Computed values

Calculations on Cs1 Ho1 K2 O8 P2 in P-3m1 with r²SCAN yield a Pugh's ratio B/G of 1.79, a longitudinal speed of sound of 5.05 km s⁻¹, a vt of 2.86 km s⁻¹, a Debye sound velocity vD of 3.18 km s⁻¹, a ΘD of 378 K and a minimal lattice thermal conductivity (k_min) of 0.95 W m⁻¹ K⁻¹.
With r²SCAN, we obtain for Cu2 La1 Sn1 in P63/mmc an intraband plasma frequency of 3.89 eV, a root-mean-square Fermi velocity of 3.59 ×10⁵ m/s, a bulk resistivity × electron mean free path of 14.0 ×10⁻¹⁶ Ω m², a smallest intraband plasma frequency of 3.08 eV, a Drude plasma energy (maximum over directions) of 4.23 eV and a figure of merit ρλ along the optimal transport axis of 12.7 ×10⁻¹⁶ Ω m².